1. amorphous InGaZnO4 cooled from the melt at 270 K/ps, O atom (bonded to 1 In and 3 Zn; 3.00 Å from the defect) at interstitial H (charge -1; as H on metal; nearest metals Ga at 1.6 Å, Zn at 2.3 Å, Zn at 2.5 Å, In at 3.1 Å and Ga at 3.1 Å): LAK on r2SCAN geometries (remark: such values missed their lab check; a learned potential made the glass; usually not the lowest form at this charge) NQCC C_Q for ¹⁷O 2.22 MHz